Calculations on TaRu3N4 [P-3m1] with WC yield a calculated band-gap energy of 0.0 eV. Calculations on Cd<sub>2</sub>CrO<sub>4</sub> [I4/mmm] (at 15 GPa) with DFT (PBEsol) yield a calculated band-gap energy of 0.0 eV. With DFT (PBEsol), we obtain for CaCrO<sub>6</sub>Y<sub>2</sub> [R-3] (at 8 GPa) a calculated band-gap energy of 0.0 eV. With GFN1-xTB (tight binding), we obtain for Pt5S4 [P21/c] a calculated band-gap energy of 0.0 eV. Calculations on PbTe<sub>2</sub>Zn [P-4m2] with HSE06 hybrid DFT yield a calculated band-gap energy of 0.9 eV. Calculations on Ca<sub>2</sub>O<sub>4</sub>Ru [Cmce] with DFT (PBE) yield a calculated band-gap energy of 0.0 eV. With GW (G0W0@PBE), we obtain for α-O<sub>3</sub>W [P4/nmm] (remark: doubtful: the k-mesh, or the interpolation on it, may be too coarse) a calculated band-gap energy of 1.1 eV. Experiment gives O3W (P21/c) a band gap of 2.8 eV (n-type). With DFT-LDA, we obtain for Na<sub>2</sub>OSe [P31m] a calculated band-gap energy of 0.4 eV. Calculations on InS [C2/m] (-1% biaxial strain in the (001) plane) with revPBE+D3(BJ) yield a calculated band-gap energy of 0.7 eV. When unstrained InS (orthorhombic, Pnnm) is measured, the band gap is 1.9 eV. Calculations on KNaAl2Te4 [I422] (+3% uniaxial strain along [001]) with r2SCAN meta-GGA yield a calculated band-gap energy of 1.9 eV. With HSE06 hybrid DFT, we obtain for B1 ClLi a calculated band-gap energy of 7.8 eV. Experimentally, it has a band gap of 9.4 eV (NaCl structure). Calculations on AsGa<sub>3</sub>P<sub>2</sub> [P3m1] (on the lattice of In3P2As) with HSE03 yield a calculated band-gap energy of 0.0 eV. With GW (G0W0@PBE), we obtain for ordered ZrCoP<sub>0.5</sub>Sb<sub>0.5</sub> [R3m] (at 1.5 GPa) a calculated band-gap energy of 1.3 eV. With optB86b-vdW, we obtain for CrN<sub>2</sub>Ta [P4/mmm] (+3% biaxial strain in the (001) plane) a calculated band-gap energy of 0.0 eV. Calculations on Pb2Ru2N3F3 [Fmm2] with SCAN yield a calculated band-gap energy of 0.0 eV. Calculations on CoMnO2 [R-3m] with DFT (PBE) yield a calculated band-gap energy of 0.0 eV. With LDA (VWN), we obtain for MoS<sub>3</sub>SeTa [P3m1] a calculated band-gap energy of 0.0 eV. Calculations on Al<sub>6</sub>As<sub>2</sub>P<sub>3</sub>Sb [P3m1] with PW91 yield a calculated band-gap energy of 0.4 eV. With GW (G0W0@PBEsol), we obtain for tetragonal BiOI [P4/nmm] a calculated band-gap energy of 2.5 eV. Measurements on it find a band gap of 1.74 eV (matlockite, indirect). With HSE06 hybrid DFT, we obtain for PbHgSSe [P3m1] a calculated band-gap energy of 1.0 eV. With HSE06@PBE, we obtain for Ge5SiN8 [F-43m] (-1% biaxial strain in the (001) plane) a calculated band-gap energy of 3.0 eV. Calculations on InGaAl2N4 [P3m1] (+1% uniaxial strain along [0001]) with GW (G0W0@PBE) yield a calculated band-gap energy of 2.0 eV. With PBEsol+U, we obtain for AlF<sub>5</sub>Ni [C2/m] a calculated band-gap energy of 4.2 eV. With r2SCAN meta-GGA, we obtain for a sheet of O<sub>4</sub>SSn (+1% biaxial strain in its plane) a calculated band-gap energy of 4.8 eV.